Calculated properties

Crystal & Space group & System & Functional & Remark & Result & experiment \\
\hline
BiSbTe3 & Pmn21 & - & r2SCAN+D3(BJ) & - & hole mass (harmonic mean over directions) 0.475 m_e & BiSbTe3 (R-3m): hole mass = 0.14 m_e (single crystal, cyclotron mass, field normal to sample surface, p-type metallic sample, Shubnikov-de Haas oscillations) \\
monoclinic barium strontium aluminum arsenide (Ba$_{2}$SrAl$_{2}$As$_{4}$) & C2/m & - & GAM & doubtful & hole mass (harmonic mean over directions) 0.590 m_e & - \\
H₂AlCl₅ & P1, No. 1 & - & rev-vdW-DF2 & doubtful & hole mass (harmonic mean over directions) 4.465 m_e & - \\
monoclinic magnesium zinc cadmium sulfide (Mg$_{2}$ZnCdS$_{4}$) & Cm & - & r2SCAN meta-GGA & - & hole mass (harmonic mean over directions) 0.621 m_e & - \\
monoclinic BiSbS$_{4}$ & Cm & - & rev-vdW-DF2 & doubtful & hole mass (harmonic mean over directions) 0.303 m_e & - \\
Mg5HgO6 & C2/m & - & r2SCAN+D3(BJ) & doubtful & hole mass (harmonic mean over directions) 2.375 m_e & - \\
Rb2ScAlF4Cl4 & I4/mmm & - & DFT-LDA & - & hole mass (harmonic mean over directions) 1.401 m_e; shear modulus (Hill average) 32.64 GPa; Young's modulus (Hill average) 82.53 GPa; highest zone-centre vibration of the computed cell 598.3 cm⁻¹; energy of mixing from RbScF2Cl2 and RbAlF2Cl2 in the P4/mmm structure -8.156 meV/atom; Poisson's ratio (Hill average) 0.264 & - \\
orthorhombic BiSbSe$_{3}$ & Pmn2$_{1}$ & 2D form, 3 layers & rVV10 & - & hole mass (harmonic mean over directions) 0.672 m_e & - \\
tetragonal cadmium tin zinc telluride (CdSnZn$_{2}$Te$_{4}$) & I-4 & - & DFT (PBEsol) & - & hole mass (harmonic mean over directions) 0.465 m_e & - \\
monoclinic barium tin lead telluride (Ba$_{2}$Sn$_{3}$PbTe$_{6}$) & Cm & - & DFT (PBEsol) & - & hole mass (harmonic mean over directions) 0.212 m_e; energy of mixing from BaPb2Te3 and BaSn2Te3 in the P-3m1 structure 0.763 meV/atom & - \\
MgLaCuAs2 & P3m1 & - & vdW-DF2 & - & hole mass (harmonic mean over directions) 0.342 m_e & - \\
monoclinic Ba$_{5}$Se$_{2}$S$_{2}$Te & Cm & - & r2SCAN meta-GGA & doubtful & hole mass (harmonic mean over directions) 0.568 m_e & - \\
tetragonal lead titanium tin oxide (Pb$_{2}$TiSnO$_{6}$) & P4/mmm & - & r2SCAN meta-GGA & - & hole mass (harmonic mean over directions) 0.542 m_e; shear modulus (Hill average) 95.91 GPa; Young's modulus (Hill average) 244.6 GPa; elastic constant C11 312.5 GPa; elastic constant C12 118.1 GPa; elastic constant C13 116.3 GPa & - \\
tetragonal strontium calcium molybdenum oxide (SrCaMo$_{2}$O$_{8}$) & I-4 & - & DFT (PBEsol) & doubtful & hole mass (harmonic mean over directions) 2.274 m_e & - \\
ε-indium monoselenide & - & 2D form, 1 layer & optB88-vdW & - & hole mass (harmonic mean over directions) 3.879 m_e & - \\
orthorhombic sodium indium iodide (NaIn$_{2}$I$_{3}$) & Immm & - & DFT (PBEsol) & - & hole mass (harmonic mean over directions) 0.403 m_e; shear modulus (Hill average) 6.39 GPa; Young's modulus (Hill average) 17.14 GPa; Poisson's ratio (Hill average) 0.340; longitudinal speed of sound in a polycrystal 2.373 km/s & - \\
monoclinic ZrTeS$_{4}$ & C2/m & 2D form, 1 layer & DFT-LDA & - & hole mass (harmonic mean over directions) 0.248 m_e & - \\
monoclinic Mo$_{2}$S$_{2}$SeTe & Cm & 2D form, 1 layer & r2SCAN+D3(BJ) & doubtful & hole mass (harmonic mean over directions) 0.652 m_e & - \\
Hf2SSe3 & Pmn21 & - & optB88-vdW & - & hole mass (harmonic mean over directions) 0.278 m_e & - \\
monoclinic AgAsO$_{3}$ & C2/m & - & PBEsol+D3(BJ) & doubtful: the gap is so narrow that the bands may be inverted & hole mass (harmonic mean over directions) 0.618 m_e & - \\
trigonal Ba$_{2}$SrZr$_{2}$PbO$_{9}$ & P-3m1 & - & mBEEF & - & hole mass (harmonic mean over directions) 1.341 m_e & - \\
tetragonal Ba$_{8}$SbAs$_{3}$H$_{4}$ & I4mm & - & mBEEF & - & hole mass (harmonic mean over directions) 0.486 m_e & - \\
ZnCdSn2O6 & R3 & - & mTASK & - & hole mass (harmonic mean over directions) 2.030 m_e & - \\
monoclinic potassium calcium bromide (K$_{2}$CaBr$_{4}$) & C2/m & - & r2SCAN+D3(BJ)-ATM & - & hole mass (harmonic mean over directions) 1.302 m_e & - \\